{"formula": "C11H19ClNNbOSi", "sg": "P-1", "xc": "r²SCAN+rVV10", "E above hull [meV atom⁻¹]": 133, "cohesive energy per atom [eV per atom]": 4.60, "mass per unit volume [g/cm³]": 1.61}
{"formula": "MgLaGeF", "sg": "P4/nmm", "xc": "DFT-r2SCAN", "E above hull [meV atom⁻¹]": 4, "cohesive energy per atom [eV per atom]": 4.57, "mass per unit volume [g/cm³]": 5.26}